DFT results

Q: What does HSE06+D3(BJ) give for a 2D sheet of stannic sulfide (SnS2) (bilayer, one layer rotated by 180°, S over deeper-lying S)?
A: The ionization potential is 7.3 eV.

Task: estimate the LDA result for a 2D sheet of molybdenum(IV) telluride (MoTe2) (bilayer, 180° twist, Te on top of Te).
Answer: ionization potential 5.1 eV

Q: What does HSE06 give for a sheet of BiSbSe2Te (two layers, turned 180°, Se over Se) (remark: doubtful: the result may have an error that comes from the set-up or the analysis)?
A: The ionization potential is 5.9 eV.